First-principles data

- Ru4TaW4 (space group I4/mmm, tetragonal): SevenNet-0 (machine-learned potential) (remark: without LO-TO splitting) highest Γ-point phonon frequency 198 1/cm
- Al5PBi2Sb2 (space group I-4m2): MACE-MPA-0 (machine-learned potential) (remark: without LO-TO splitting) highest Γ-point phonon frequency 336 1/cm